compound  symmetry  system  method  remark  result
ScIrSn  P6̄2m  (101̄0) surface, 19.5 Å slab  BEEF-vdW  -  near-Fermi-level density of states (DOS, window half-width ≈ 0.2 eV) 0.588 states/eV per atom
TiTa₂  I4/mmm  (110) surface, 9.3 Å slab  PBEsol+SOC  -  γ_surf 2.33 J/m2
Ba₂SrInO  P4/mmm  V_In⁰ center, 40-atom simulation cell, with respect to the elemental phases  PBEsol  doubtful  energy of formation 1.66 eV
BiAsSe₃  R3m  -  HSE06  -  calculated minimum direct energy gap 0.753 eV
Ca₂BN₂F  Pnma  Si_B center, site fraction 1/8  PBEsol  -  net spin magnetization integrated over the cell 1 μ_B; highest spin moment of any atom 0.139 μ_B
Pb5SSe2Te2  Fmm2  -  HSE06  -  calculated largest spacing between adjacent energy levels near the Fermi level 0.961 eV; calculated electronic gap between occupied and empty levels 0.961 eV
Hf2GeAs3  P-4m2  neutral As vacancy (5-fold site), 24-atom cell  r²SCAN  -  mean radial displacement of the defect's first coordination shell (positive outward) 0.086 Å; largest host-atom relaxation distance 0.111 Å
PtIn₅  I4/mcm  (100) surface, 3.5 Å slab  PBEsol  -  electron work function 4.03 eV
Sc4In2AlN7  C2/m  -  DSH  -  calculated largest spacing between adjacent energy levels near the Fermi level 2.342 eV; calculated electronic gap between occupied and empty levels 2.342 eV
LiAgAl₂S₄  I4̄  -  AK13  -  orientationally averaged electronic relative permittivity εr,∞ 4.040; directionally averaged long-wavelength refractive index 2.010; Δn (ne − no) -0.023
Sr₃Pd₃GaSn₂  Amm2  -  r2SCAN+SOC  doubtful  near-Fermi-level density of states (DOS, window half-width ≈ 0.4 eV) 0.419 states/eV per atom
LN-type ZnSnO₃  -  -  PBEsol  doubtful  static k value 16.1
Nb2CrFe3  P63/mmc  -  r²SCAN  doubtful  near-Fermi-level density of states (DOS, window half-width ≈ 0.4 eV) 0.950 states/eV per atom; electron spin polarization in an energy window around EF -0.14 %; Voigt–Reuss–Hill shear modulus 87.73 GPa; E_Hill 221.9 GPa; C11 283.3 GPa; C12 115.3 GPa
RhCuAl₂  Fm3̄m  Si_Al center, site fraction 1/16  HSE06  -  substitutional energy 0.75 eV
Ru₃Co₂Cu  Amm2  -  PET-OMat-S (machine-learned potential)  -  heat of formation 0.20 eV per atom
Mn₂Ag₂AlS₆  C2/m  -  HSE06  -  magnetic moment per atom 0.64 μB/atom
KInP₂S₇  C2  Ge_P center, site fraction 1/6  PBEsol  -  calculated largest spacing between adjacent energy levels near the Fermi level 1.868 eV; calculated electronic gap between occupied and empty levels 0.000 eV
AgCuZn₂  I4̄m2  V_Zn⁰ center (site 2 of 2), 36-site supercell  LDA  -  near-Fermi-level density of states (DOS, window half-width ≈ 0.4 eV) 0.246 states/eV per atom
Fe2AlGe  Fm-3m  Si substituting for Ge, 1 in 8  PBEsol  doubtful  net spin magnetization integrated over the cell 0.003 μ_B
Ta₄VCrC₄  R3̄m  Vac_C⁰ center (next to 3 Ta and 3 V), 40-site supercell  PBEsol+DMFT  -  largest local d moment surviving at long times in the paramagnet 1.405 μ_B; instantaneous d-shell moment (maximum over sites) 2.276 μ_B
Ti₃Ir₂In₃  P6̄2m  (101̄0) surface, 6.3 Å slab  HSE06  -  electron work function 4.34 eV
TiAl  Pmma  (010) surface, 13.5 Å slab  EAM (force field)  -  γ_surf 1.13 J/m2
MgRuIn₂  Cmcm  (010) surface, 10.5 Å slab  HSE06  -  calculated band-gap energy 0.00 eV
ThCr2Si2-type SrRh₂As₂  -  (101) surface, 7.6 Å slab  r2SCAN+SOC  -  electron work function 4.00 eV
Hf₃ZrBi₂P₂  P3m1  (112̄0) surface, 5.7 Å slab  PBEsol  -  near-Fermi-level density of states (DOS, window half-width ≈ 0.2 eV) 0.325 states/eV per atom
Y₂ScIn₂  P4/mbm  (100) surface, 15.6 Å slab  r2SCAN+D3(BJ)  -  near-Fermi-level density of states (DOS, window half-width ≈ 0.2 eV) 0.925 states/eV per atom
Rb₆AlSb₃  P2₁/m  Rbᵢ⁰ center, 40-site supercell  HSE06  -  calculated largest spacing between adjacent energy levels near the Fermi level 0.886 eV; calculated electronic gap between occupied and empty levels 0.000 eV
Ca₄H₆BrCl  C2/m  -  GLLB-SC  doubtful  CBM effective mass 0.74 mₑ
La₂AlSi  P2₁/m  (100) surface, 11.7 Å slab  HSE06  doubtful: it includes the strain energy of another functional's geometry  γ_surf 1.15 J/m2
Ag₄Al₇  C2/m  (100) surface, 9.1 Å slab  EAM (force field)  -  γ_surf 1.03 J/m2
BaPtZn  P6₃/mmc  (112̄0) surface, 6.6 Å slab  optPBE-vdW  -  near-Fermi-level density of states (DOS, window half-width ≈ 0.2 eV) 0.437 states/eV per atom
U₂PdS₄  Fdd2  V_S⁰ center (4-fold site), 28-site supercell  PBEsol  -  net spin magnetization integrated over the cell 18 μ_B; highest spin moment of any atom 1.961 μ_B